Calculated properties

formula & space group & system & functional & remark & result & measured \\
\hline
ordered Sn$_{0.5}$Ge$_{0.5}$ & F$\bar{4}$3m & - & AM05 & doubtful & N(E) within ~0.2 eV of E$_{F}$ 0.038 states/eV per atom & - \\
Mo$_{3}$NbAs$_{4}$ & Pm & -0.5% equibiaxial strain in (001) & PW91 & - & N(E) within ~0.2 eV of E$_{F}$ 0.581 states/eV per atom & - \\
Nb$_{2}$TaCN$_{2}$ & P$\bar{6}$m2 & +3% equibiaxial strain in (0001) & DFT-PBEsol & - & N(E) within ~0.2 eV of E$_{F}$ 0.433 states/eV per atom; elastic strain energy 42.67 meV atom⁻¹; average of the two in-plane principal stresses (tension taken as positive) 20.15 GPa & - \\
ordered Ta$_{0.5}$Nb$_{0.5}$W & F$\bar{4}$3m & - & DFT-PBEsol & - & N(E) within ~0.2 eV of E$_{F}$ 0.677 states/eV per atom; ⟨v$_{F}$⟩ 7.087 10⁵ m/s; Voigt–Reuss–Hill shear modulus 79.88 GPa; E$_{VRH}$ 217.3 GPa; elastic stiffness constant C$_{11}$ 399.1 GPa; elastic stiffness constant C$_{12}$ 189.3 GPa & - \\
TiNbSiGe & Pmmm & at 2.5 gigapascals & DFT-PBEsol & - & N(E) within ~0.2 eV of E$_{F}$ 0.588 states/eV per atom; ⟨v$_{F}$⟩ 4.670 10⁵ m/s & - \\
TaPtTe4 & P2/m & - & LAK & - & N(E) within ~0.2 eV of E$_{F}$ 0.545 states/eV per atom & - \\
HgS & Cmcm & - & r2SCAN+rVV10 & - & N(E) within ~0.2 eV of E$_{F}$ 0.311 states/eV per atom; ⟨v$_{F}$⟩ 6.773 10⁵ m/s & - \\
NiCuPt & F$\bar{4}$3m & - & DFT-PBEsol & - & N(E) within ~0.2 eV of E$_{F}$ 1.450 states/eV per atom; ⟨v$_{F}$⟩ 1.718 10⁵ m/s; spin polarisation in the vicinity of the Fermi level -74.74 %; largest on-site spin moment 0.697 μ_B & - \\
cuprostibite (Cu$_{2}$Sb) & - & (001) plane strained biaxially by +1.5%, remaining dimensions unchanged & DFT (LDA) & - & N(E) within ~0.2 eV of E$_{F}$ 0.285 states/eV per atom; elastic strain energy 5.683 meV atom⁻¹; average of the two in-plane principal stresses (tension taken as positive) 3.567 GPa & - \\
La3Sn & Pm-3m & - & DFT (r2SCAN) & - & N(E) within ~0.2 eV of E$_{F}$ 1.294 states/eV per atom; ⟨v$_{F}$⟩ 3.413 10⁵ m/s & - \\
Mo2ZrTiN4 & Pmm2 & on the lattice of Cr2ZrTiN4 & DFT-PBE & - & N(E) within ~0.2 eV of E$_{F}$ 0.545 states/eV per atom & - \\
AgLi$_{2}$HF$_{2}$ & P$\bar{3}$m1 & -2.25% equibiaxial strain in (0001) & DFT-PBE & - & N(E) within ~0.2 eV of E$_{F}$ 0.065 states/eV per atom & - \\
AlRe$_{2}$B$_{2}$ & Cmmm & constrained to the Mn$_{2}$AlB$_{2}$ lattice & AM05 & - & N(E) within ~0.2 eV of E$_{F}$ 0.253 states/eV per atom & - \\
Cr$_{2}$TiGe$_{6}$ & C222 & - & DFT-PBE & - & N(E) within ~0.2 eV of E$_{F}$ 0.380 states/eV per atom; spin polarisation in the vicinity of the Fermi level -11.03 %; largest on-site spin moment 1.072 μ_B & - \\
InBPAs & R3m & on the lattice of GaBPAs & DFT-PBEsol & - & N(E) within ~0.2 eV of E$_{F}$ 0.267 states/eV per atom; ⟨v$_{F}$⟩ 4.418 10⁵ m/s & - \\
VHf$_{3}$Se$_{8}$ & - & freestanding sheet, both in-plane lattice constants changed by +1.6% & DFT (r2SCAN) & doubtful: the average over energy may be far from the value at the Fermi level itself, and can even change the other way & N(E) within ~0.2 eV of E$_{F}$ 0.508 states/eV per atom & - \\
rock-salt YS & - & - & DFT (r2SCAN) & - & N(E) within ~0.2 eV of E$_{F}$ 0.420 states/eV per atom; ⟨v$_{F}$⟩ 9.342 10⁵ m/s & - \\
PbGeAs2 & R3m & - & optB86b-vdW & - & N(E) within ~0.2 eV of E$_{F}$ 0.170 states/eV per atom; ⟨v$_{F}$⟩ 3.545 10⁵ m/s & - \\
SnCu$_{3}$ & Pmmn & (001) plane strained biaxially by +1.6%, remaining dimensions unchanged & DFT-PBE & - & N(E) within ~0.2 eV of E$_{F}$ 0.284 states/eV per atom; elastic strain energy 4.948 meV atom⁻¹; average of the two in-plane principal stresses (tension taken as positive) 3.469 GPa & - \\
VHfSiGe & Pmm2 & - & DFT-PBEsol & - & N(E) within ~0.2 eV of E$_{F}$ 0.685 states/eV per atom & - \\
half-Heusler MnNiSb & F$\bar{4}$3m & - & DFT-PBEsol & - & N(E) within ~0.2 eV of E$_{F}$ 0.246 states/eV per atom; ⟨v$_{F}$⟩ 8.121 10⁵ m/s; spin polarisation in the vicinity of the Fermi level 94.93 %; largest on-site spin moment 3.528 μ_B & ordered moment = 3.85 μB (half-Heusler, for Mn, spin moment only, XMCD sum rules) \\
CdAuYMg & F$\bar{4}$3m & - & PW91 & - & N(E) within ~0.2 eV of E$_{F}$ 0.514 states/eV per atom; ⟨v$_{F}$⟩ 6.386 10⁵ m/s & - \\
body-centered cubic Au & - & - & rVV10 & - & N(E) within ~0.2 eV of E$_{F}$ 0.299 states/eV per atom; ⟨v$_{F}$⟩ 13.55 10⁵ m/s & - \\
eta-Hf$_{3}$N$_{2}$ & - & +2% equibiaxial strain in (0001) & LDA (VWN)+SOC & - & N(E) within ~0.2 eV of E$_{F}$ 0.320 states/eV per atom & - \\